- As_Ga defect near the Al2O3/In0.5Ga0.5As(001) interface with cation termination, depth 0.6 Å in In0.5Ga0.5As from interface 1, upper cation-terminated In0.5Ga0.5As(001)/Al2O3 interface: TASK (remark: one site in one model; a metastable level in HSE06; the same calculation in HSE06 missed its lab check) energy of the +2/+1 transition level relative to the valence-band edge of In0.5Ga0.5As 0.34 eV